compound & space group & system & functional & maximum PF/τ at 300 K [×10¹⁰ W/(m K² s)] & maximum PF/τ at 600 K [×10¹⁰ W/(m K² s)] & maximum PF/τ at 900 K [×10¹⁰ W/(m K² s)] \\
\hline
tetragonal Li$_6$O$_7$Si$_2$ & P$\bar{4}$2$_1$m, no. 113 & conduction electrons & r²SCAN+SOC & 3.4 & 9.1 & 17 \\